Calculations on clean 4H-SiC(11-20) after uptake of 0.9 HF/nm² (periodic surface cell, 1.07 nm² in area) with r2SCAN+rVV10 (remark: from a provisional projection) yield an ICOHP(H-C), mean for added H bonded to 1 C of -7.95 eV and an average covalent bond order ICOBI between H and C for newly added H bonded to 1 C of 0.90.